Calculated properties

Formula & Symmetry & System & Theory & Result \\
\hline
Al3 As2 P1 & Imm2, no. 44 & [100] axis strained uniaxially by +1% & PBE & low-frequency dielectric constant 11.2 \\
half-Heusler TiRuSb & F-43m & - & rSCAN & formation energy -0.53 eV/atom \\